Calculated properties

When a freestanding Hf₀.₅Zr₀.₅O₂ membrane with (111) faces and 6 cation layers, derived from the monoclinic P21/c polymorph (alternating Hf and Zr layers, bare, 1 Sr and 1 V_O per 49 Å² cell with Sr substituted for Hf, dopants in the outermost cation layer) is calculated with r²SCAN on r²SCAN+rVV10 geometries (remark: the same calculation in r2SCAN+rVV10 missed its lab check), the E_seg, energy with the dopant at the segregated site minus that with it at the film center is -2.161 eV per Sr.